DFT results

CrRe2Se4 in P1 was studied in DFT-r2SCAN, where its 3d-projected electron count per Cr site in the occupied bands equals 5.1, its normalized first moment of the occupied Cr 3d projected density of states about the VBM equals -2.17 eV, its 5d-projected electron count per Re site in the occupied bands equals 5.7, its normalized first moment of the occupied Re 5d projected density of states about the VBM equals -3.26 eV, its 4p-projected electron count per Se site in the occupied bands equals 4.4 and its normalized first moment of the occupied Se 4p projected density of states about the VBM equals -3.57 eV.

Within r2SCAN+rVV10, As1 Sb1 in R-3m, #166 is found to have a 4p-projected electron count per As site in the occupied bands of 3.4 and a mean energy of the filled arsenic 4p states measured from the Fermi level of -3.78 eV.